First-principles data

r2SCAN + a Boltzmann size-effect model predicts that Mg (space group I4/mmm) ((001) top surface, current along [100], single crystal with fully diffuse surfaces) (remark: in this method it relaxed into a higher symmetry; the lattice has imaginary phonons at 295 K in one or more functionals) has a thin-film resistivity at 295 K and 5 nm thickness of 9.99 μΩ-cm, a thin-film resistivity at 295 K and 10 nm thickness of 7.11 μΩ-cm and a thin-film resistivity at 295 K and 20 nm thickness of 5.33 μΩ-cm.
r2SCAN + a Boltzmann size-effect model gives orthorhombic WB (single-crystalline, (010) top surface, in-plane current with I ⟂ [001], specularity parameter p = 0 at all surfaces) (remark: not checked against measurements; its bulk resistivity comes from a calculation that missed its lab check) a thin-film resistivity at 295 K and 5 nm thickness of 25.2 μΩ-cm, a thin-film resistivity at 295 K and 10 nm thickness of 20.9 μΩ-cm and a thin-film resistivity at 295 K and 20 nm thickness of 18.7 μΩ-cm.
r2SCAN + a Boltzmann size-effect model predicts that B27-TiB (monocrystalline with (011) top facet, current flow along [01$\bar{1}$], zero surface specularity) (remark: not checked against measurements; its bulk resistivity comes from a calculation that missed its lab check) has a thin-film resistivity at 295 K and 5 nm thickness of 32.0 μΩ-cm, a thin-film resistivity at 295 K and 10 nm thickness of 25.1 μΩ-cm and a thin-film resistivity at 295 K and 20 nm thickness of 21.5 μΩ-cm.
r2SCAN + a Boltzmann size-effect model gives B19 WIr (single-crystalline, (010) top surface, in-plane current with I ⟂ [100], specularity parameter p = 0 at all surfaces) (remark: not checked against measurements; its bulk resistivity comes from a calculation that missed its lab check) a thin-film resistivity at 295 K and 5 nm thickness of 20.0 μΩ-cm, a thin-film resistivity at 295 K and 10 nm thickness of 15.8 μΩ-cm and a thin-film resistivity at 295 K and 20 nm thickness of 13.6 μΩ-cm.
r2SCAN + a Boltzmann size-effect model predicts that MgNi2Sn (space group Fm-3m) (averaged over orientations, single crystal with fully diffuse surfaces) (remark: not checked against measurements; its bulk resistivity comes from a calculation that missed its lab check) has a thin-film resistivity at 295 K and 5 nm thickness of 17.3 μΩ-cm, a thin-film resistivity at 295 K and 10 nm thickness of 13.2 μΩ-cm, a thin-film resistivity at 295 K and 20 nm thickness of 10.9 μΩ-cm and a thin-film resistivity at 295 K and 50 nm thickness of 9.40 μΩ-cm.
r2SCAN + a Boltzmann size-effect model gives Li$_2$RhAl (space group F$\bar{4}$3m) (single-crystalline, (111) top surface, in-plane current with I ⟂ [10$\bar{1}$], specularity parameter p = 0 at all surfaces) (remark: not checked against measurements; its bulk resistivity comes from a calculation that missed its lab check) a thin-film resistivity at 295 K and 5 nm thickness of 15.6 μΩ-cm, a thin-film resistivity at 295 K and 10 nm thickness of 11.6 μΩ-cm and a thin-film resistivity at 295 K and 20 nm thickness of 9.40 μΩ-cm.
r2SCAN with spin–orbit coupling + a Boltzmann size-effect model predicts that PdBi (space group P6$_3$/mmc) (Fuchs–Sondheimer p = 0, no grain-boundary scattering, averaged over orientations) (remark: not checked against measurements; its bulk resistivity comes from a calculation that missed its lab check) has a thin-film resistivity at 295 K and 5 nm thickness of 26.8 μΩ-cm, a thin-film resistivity at 295 K and 10 nm thickness of 20.7 μΩ-cm, a thin-film resistivity at 295 K and 20 nm thickness of 17.5 μΩ-cm and a thin-film resistivity at 295 K and 50 nm thickness of 15.6 μΩ-cm.
r2SCAN + a Boltzmann size-effect model gives AlB2-type ScB$_2$ (monocrystalline with (10$\bar{1}$0) top facet, current flow along [$\bar{1}$2$\bar{1}$0], zero surface specularity) (remark: not checked against measurements; its bulk resistivity comes from a calculation that missed its lab check) a thin-film resistivity at 295 K and 5 nm thickness of 17.7 μΩ-cm, a thin-film resistivity at 295 K and 10 nm thickness of 13.1 μΩ-cm and a thin-film resistivity at 295 K and 20 nm thickness of 10.6 μΩ-cm.
r2SCAN + a Boltzmann size-effect model predicts that YAu$_2$Si$_2$ (space group I4/mmm) (monocrystalline with (001) top facet, current flow along [100], zero surface specularity) (remark: not checked against measurements; its bulk resistivity comes from a calculation that missed its lab check) has a thin-film resistivity at 295 K and 5 nm thickness of 29.5 μΩ-cm, a thin-film resistivity at 295 K and 10 nm thickness of 24.5 μΩ-cm and a thin-film resistivity at 295 K and 20 nm thickness of 21.6 μΩ-cm.
r2SCAN + a Boltzmann size-effect model gives YRu2Si2 (space group I4/mmm) ((101) top surface, current in that plane and perpendicular to [010], single crystal with fully diffuse surfaces) (remark: not checked against measurements; its bulk resistivity comes from a calculation that missed its lab check) a thin-film resistivity at 295 K and 5 nm thickness of 21.6 μΩ-cm, a thin-film resistivity at 295 K and 10 nm thickness of 16.9 μΩ-cm and a thin-film resistivity at 295 K and 20 nm thickness of 14.5 μΩ-cm.
r2SCAN + a Boltzmann size-effect model predicts that Al$_8$Mo$_3$ (space group C2/m) (single-crystalline, (001) top surface, in-plane current with I ⟂ [010], specularity parameter p = 0 at all surfaces) (remark: not checked against measurements; its bulk resistivity comes from a calculation that missed its lab check; it has a gap in HSE06, so may be no metal) has a thin-film resistivity at 295 K and 5 nm thickness of 633 μΩ-cm, a thin-film resistivity at 295 K and 10 nm thickness of 438 μΩ-cm and a thin-film resistivity at 295 K and 20 nm thickness of 323 μΩ-cm.
r2SCAN + a Boltzmann size-effect model gives YNi2Si2 (space group I4/mmm) ((111) top surface, current along [1-10], single crystal with fully diffuse surfaces) (remark: not checked against measurements; its bulk resistivity comes from a calculation that missed its lab check) a thin-film resistivity at 295 K and 5 nm thickness of 31.0 μΩ-cm, a thin-film resistivity at 295 K and 10 nm thickness of 26.0 μΩ-cm and a thin-film resistivity at 295 K and 20 nm thickness of 23.4 μΩ-cm.
r2SCAN with spin–orbit coupling + a Boltzmann size-effect model gives Pd2In3 (space group P-3m1) (averaged over orientations, single crystal with fully diffuse surfaces) (remark: not checked against measurements; its bulk resistivity comes from a calculation that missed its lab check) a thin-film resistivity at 295 K and 5 nm thickness of 23.4 μΩ-cm, a thin-film resistivity at 295 K and 10 nm thickness of 16.7 μΩ-cm, a thin-film resistivity at 295 K and 20 nm thickness of 13.0 μΩ-cm and a thin-film resistivity at 295 K and 50 nm thickness of 10.6 μΩ-cm.
r2SCAN + a Boltzmann size-effect model predicts that MnP-type NiSi (space group Pnma) (single-crystalline, (010) top surface, in-plane current with I ⟂ [100], specularity parameter p = 0 at all surfaces) (remark: not checked against measurements; its bulk resistivity comes from a calculation that missed its lab check) has a thin-film resistivity at 295 K and 5 nm thickness of 19.9 μΩ-cm, a thin-film resistivity at 295 K and 10 nm thickness of 15.2 μΩ-cm and a thin-film resistivity at 295 K and 20 nm thickness of 12.5 μΩ-cm.
r2SCAN + a Boltzmann size-effect model predicts that Cu3Au-type TaIr$_3$ (single-crystalline, (110) top surface, in-plane current with I ⟂ [001], specularity parameter p = 0 at all surfaces) (remark: not checked against measurements; its bulk resistivity comes from a calculation that missed its lab check) has a thin-film resistivity at 295 K and 5 nm thickness of 17.9 μΩ-cm, a thin-film resistivity at 295 K and 10 nm thickness of 13.6 μΩ-cm and a thin-film resistivity at 295 K and 20 nm thickness of 11.0 μΩ-cm.
r2SCAN with spin–orbit coupling + a Boltzmann size-effect model predicts that LaNi$_2$Si (space group R$\bar{3}$m) (Fuchs–Sondheimer p = 0, no grain-boundary scattering, averaged over orientations) (remark: not checked against measurements; its bulk resistivity comes from a calculation that missed its lab check) has a thin-film resistivity at 295 K and 5 nm thickness of 39.8 μΩ-cm, a thin-film resistivity at 295 K and 10 nm thickness of 31.6 μΩ-cm, a thin-film resistivity at 295 K and 20 nm thickness of 27.4 μΩ-cm and a thin-film resistivity at 295 K and 50 nm thickness of 25.0 μΩ-cm.
r2SCAN + a Boltzmann size-effect model predicts that TiCr2 (space group Fd-3m) (averaged over orientations, single crystal with fully diffuse surfaces) (remark: not checked against measurements; its bulk resistivity comes from a calculation that missed its lab check) has a thin-film resistivity at 295 K and 5 nm thickness of 27.0 μΩ-cm, a thin-film resistivity at 295 K and 10 nm thickness of 20.7 μΩ-cm, a thin-film resistivity at 295 K and 20 nm thickness of 17.3 μΩ-cm and a thin-film resistivity at 295 K and 50 nm thickness of 15.2 μΩ-cm.
r2SCAN + a Boltzmann size-effect model gives D8m W$_5$Si$_3$ (monocrystalline with (001) top facet, current flow along [100], zero surface specularity) (remark: not checked against measurements; its bulk resistivity comes from a calculation that missed its lab check) a thin-film resistivity at 295 K and 5 nm thickness of 55.7 μΩ-cm, a thin-film resistivity at 295 K and 10 nm thickness of 50.1 μΩ-cm and a thin-film resistivity at 295 K and 20 nm thickness of 47.4 μΩ-cm.
r2SCAN + a Boltzmann size-effect model predicts that TiPt$_8$ (space group I4/mmm) (single-crystalline, (101) top surface, in-plane current with I ⟂ [11$\bar{1}$], specularity parameter p = 0 at all surfaces) (remark: not checked against measurements; its bulk resistivity comes from a calculation that missed its lab check) has a thin-film resistivity at 295 K and 5 nm thickness of 21.6 μΩ-cm, a thin-film resistivity at 295 K and 10 nm thickness of 17.2 μΩ-cm and a thin-film resistivity at 295 K and 20 nm thickness of 14.8 μΩ-cm.
r2SCAN + a Boltzmann size-effect model gives Li$_2$PdIn (space group F$\bar{4}$3m) (Fuchs–Sondheimer p = 0, no grain-boundary scattering, averaged over orientations) (remark: not checked against measurements; its bulk resistivity comes from a calculation that missed its lab check) a thin-film resistivity at 295 K and 5 nm thickness of 16.7 μΩ-cm, a thin-film resistivity at 295 K and 10 nm thickness of 12.6 μΩ-cm, a thin-film resistivity at 295 K and 20 nm thickness of 10.4 μΩ-cm and a thin-film resistivity at 295 K and 50 nm thickness of 9.07 μΩ-cm.
r2SCAN + a Boltzmann size-effect model predicts that Mg$_2$Cu (space group Fddd) ((001) surface on top, current in-plane and orthogonal to [110], single-crystal, purely diffuse surfaces, axes labelled a shortest, c longest) (remark: not checked against measurements; its bulk resistivity comes from a calculation that missed its lab check) has a thin-film resistivity at 295 K and 5 nm thickness of 16.6 μΩ-cm, a thin-film resistivity at 295 K and 10 nm thickness of 11.5 μΩ-cm and a thin-film resistivity at 295 K and 20 nm thickness of 8.58 μΩ-cm.
r2SCAN + a Boltzmann size-effect model predicts that SrNi$_2$Ge (space group P6$_3$/mmc) (monocrystalline with (10$\bar{1}$1) top facet, current flow along [$\bar{1}$2$\bar{1}$0], zero surface specularity) (remark: not checked against measurements; its bulk resistivity comes from a calculation that missed its lab check) has a thin-film resistivity at 295 K and 5 nm thickness of 15.9 μΩ-cm, a thin-film resistivity at 295 K and 10 nm thickness of 11.8 μΩ-cm and a thin-film resistivity at 295 K and 20 nm thickness of 9.69 μΩ-cm.
r2SCAN + a Boltzmann size-effect model predicts that CuS$_2$ (space group Pnnm) (single-crystalline, (101) top surface, in-plane current with I ⟂ [010], specularity parameter p = 0 at all surfaces) (remark: not checked against measurements; its bulk resistivity comes from a calculation that missed its lab check) has a thin-film resistivity at 295 K and 5 nm thickness of 29.6 μΩ-cm, a thin-film resistivity at 295 K and 10 nm thickness of 24.5 μΩ-cm and a thin-film resistivity at 295 K and 20 nm thickness of 22.0 μΩ-cm.
r2SCAN + a Boltzmann size-effect model gives Ni$_2$ScAl (space group Fm$\bar{3}$m) (monocrystalline with (110) top facet, current flow along [1$\bar{1}$0], zero surface specularity) (remark: not checked against measurements; its bulk resistivity comes from a calculation that missed its lab check) a thin-film resistivity at 295 K and 5 nm thickness of 31.1 μΩ-cm, a thin-film resistivity at 295 K and 10 nm thickness of 21.9 μΩ-cm and a thin-film resistivity at 295 K and 20 nm thickness of 17.3 μΩ-cm.
r2SCAN + a Boltzmann size-effect model predicts that CaCu$_5$ (space group P6/mmm) (Fuchs–Sondheimer p = 0, no grain-boundary scattering, averaged over orientations) (remark: not checked against measurements; its bulk resistivity comes from a calculation that missed its lab check) has a thin-film resistivity at 295 K and 5 nm thickness of 16.2 μΩ-cm, a thin-film resistivity at 295 K and 10 nm thickness of 11.4 μΩ-cm, a thin-film resistivity at 295 K and 20 nm thickness of 8.73 μΩ-cm and a thin-film resistivity at 295 K and 50 nm thickness of 7.05 μΩ-cm.
RPBE + a Boltzmann size-effect model predicts that LuRu (space group Pm-3m) (averaged over orientations, single crystal with fully diffuse surfaces) (remark: not checked against measurements; its bulk resistivity comes from a calculation that missed its lab check) has a thin-film resistivity at 295 K and 5 nm thickness of 17.3 μΩ-cm, a thin-film resistivity at 295 K and 10 nm thickness of 13.5 μΩ-cm, a thin-film resistivity at 295 K and 20 nm thickness of 11.5 μΩ-cm and a thin-film resistivity at 295 K and 50 nm thickness of 10.3 μΩ-cm.
r2SCAN + a Boltzmann size-effect model predicts that YCu2Si2 (space group I4/mmm) ((111) top surface, current in that plane and perpendicular to [1-10], single crystal with fully diffuse surfaces) (remark: not checked against measurements; its bulk resistivity comes from a calculation that missed its lab check) has a thin-film resistivity at 295 K and 5 nm thickness of 22.0 μΩ-cm, a thin-film resistivity at 295 K and 10 nm thickness of 16.2 μΩ-cm and a thin-film resistivity at 295 K and 20 nm thickness of 13.0 μΩ-cm.
r2SCAN + a Boltzmann size-effect model gives γ-TiAl (space group P4/mmm) ((100) top surface, current along [010], single crystal with fully diffuse surfaces) (remark: not checked against measurements; its bulk resistivity comes from a calculation that missed its lab check) a thin-film resistivity at 295 K and 5 nm thickness of 21.9 μΩ-cm, a thin-film resistivity at 295 K and 10 nm thickness of 18.1 μΩ-cm and a thin-film resistivity at 295 K and 20 nm thickness of 16.1 μΩ-cm.
r2SCAN + a Boltzmann size-effect model gives beta-ZrSi (monocrystalline with (011) top facet, current flow along [100], zero surface specularity) (remark: not checked against measurements; its bulk resistivity comes from a calculation that missed its lab check) a thin-film resistivity at 295 K and 5 nm thickness of 46.8 μΩ-cm, a thin-film resistivity at 295 K and 10 nm thickness of 31.5 μΩ-cm and a thin-film resistivity at 295 K and 20 nm thickness of 23.1 μΩ-cm.
r2SCAN + a Boltzmann size-effect model predicts that MoNi$_3$ (space group Pmmn) ((111)-oriented top face, current direction [10$\bar{1}$], single-crystalline, specularity p = 0, a axis shorter than b) (remark: not checked against measurements; its bulk resistivity comes from a calculation that missed its lab check) has a thin-film resistivity at 295 K and 5 nm thickness of 78.8 μΩ-cm, a thin-film resistivity at 295 K and 10 nm thickness of 64.9 μΩ-cm and a thin-film resistivity at 295 K and 20 nm thickness of 57.7 μΩ-cm.
r2SCAN + a Boltzmann size-effect model gives V3B2 (space group P4/mbm) ((100) top surface, current along [001], single crystal with fully diffuse surfaces) (remark: not checked against measurements; its bulk resistivity comes from a calculation that missed its lab check) a thin-film resistivity at 295 K and 5 nm thickness of 16.3 μΩ-cm, a thin-film resistivity at 295 K and 10 nm thickness of 12.0 μΩ-cm and a thin-film resistivity at 295 K and 20 nm thickness of 9.44 μΩ-cm.
RPBE + a Boltzmann size-effect model gives RuSb (space group Pnma) (averaged over orientations, single crystal with fully diffuse surfaces) (remark: not checked against measurements; its bulk resistivity comes from a calculation that missed its lab check) a thin-film resistivity at 295 K and 5 nm thickness of 94.3 μΩ-cm, a thin-film resistivity at 295 K and 10 nm thickness of 87.0 μΩ-cm, a thin-film resistivity at 295 K and 20 nm thickness of 83.6 μΩ-cm and a thin-film resistivity at 295 K and 50 nm thickness of 81.6 μΩ-cm.